Calculated properties

a Si dangling bond (backed by three C) with added SH near the interface of nitrided SiO2 on the polar faces of 4H-SiC (0.7 Å from interface 1 into the 4H-SiC, Si-face (0001) 4H-SiC in contact with nitrided SiO2) was studied in r²SCAN (remark: one site in one model; shallow levels aren't counted; a lower structure may be missing; its depth differs with its charge), where its energetically favored charge state across the whole 4H-SiC bandgap equals 0.00 e.